| Compound | System | Functional | Remark | Monolayer thickness (top atom of the uncoated surface to top atom of the molecules, excluding H) [angstrom] |
|---|---|---|---|---|
| bare TiC(100) | ordered monolayer of the thiol C8H18S (R-SH → RS* + ½ H2, R = octyl), 5.36 molecules per nm², 1 per cell | rev-vdW-DF2 | this kind of calculation missed its lab check | 11.2 |
| bare (111)-oriented silver surface | ordered monolayer of the thiol C11H24OS (R-SH → RS* + ½ H2, R = 11-hydroxyundecyl), 5.56 molecules per nm², 2 per cell | rev-vdW-DF2 | this kind of calculation missed its lab check; without the metal adatoms that real thiolates bind | 16.9 |